Q: What does HISS give for a (110)-oriented surface of YbPtSb in F-43m (11.5 Å film)?
A: The work function Φ is 3.8 eV.

Q: What does MGGAC give for the (0001) surface of Nb2W5 in R-3m (6.4 Å film)?
A: The work function Φ is 4.3 eV.